Simulation summary

Compound; Symmetry; Case; Theory; Remark; Result
Mg₃S₂Se; Cc; (010) facet, slab thickness = 18.3 Å; HSE06; -; theoretical bandgap energy 3.97 eV
Pd₄BiAs₃; Imm2; (010) facet, slab thickness = 12.0 Å; r2SCAN; -; DOS near E_F (about ±0.2 eV) 0.510 states/eV per atom
Y4Ni3RuGa; Cm; -; MACE-MPA-0 (machine-learned potential); -; bulk modulus B 83 GPa
SrB₂S₄; Cc; N incorporated on the S sublattice (site 2 of 4), 1 out of 24; r2SCAN; doubtful: a control may not isolate what it is meant to, or may not be quite as described; maximum local spin moment 0.423 μB
MgIr₈; -; slab cut parallel to the (110) plane, parent-cubic {100} orientation, thickness of about 12 Å, with replacement of the outermost iridium by ruthenium; PBEsol; -; vacuum work function 5.03 eV
ST12 germanium; -; substitutional Re atom (site 1 of 2), 1 out of 48; revTPSS; doubtful; theoretical HOMO-LUMO energy gap ΔE_HL 0.000 eV
Hf₈C₃N₂; C2/m; neutral Hf vacancy (next to 3 C and 1 N), 26-atom supercell; HSE06; -; DOS near E_F (about ±0.4 eV) 0.291 states/eV per atom
Y₃Sc₅N₈; C2/m; neutral Cu interstitial, 32-atom supercell; PBEsol; -; theoretical HOMO-LUMO energy gap ΔE_HL 0.000 eV
VW₈; I4/mmm; (110) facet, slab thickness = 13.3 Å; HSEsol; -; theoretical bandgap energy 0.00 eV
Ra₂CdBi₂; C2/c; Li incorporated on the Cd sublattice, 1 out of 6; HSE06; -; "theoretical largest energy gap near the Fermi level 0.570 eV; theoretical HOMO-LUMO energy gap ΔE_HL 0.000 eV"
Au₄ZnGe; Fddd; (100) facet, slab thickness = 9.4 Å; HSE06; -; theoretical bandgap energy 0.00 eV
monoclinic barium orthotitanate; -; Br incorporated on the O sublattice (site 1 of 4), 1 out of 16; mBEEF; -; "net spin magnetization integrated over the cell 1 μB; maximum local spin moment 0.604 μB"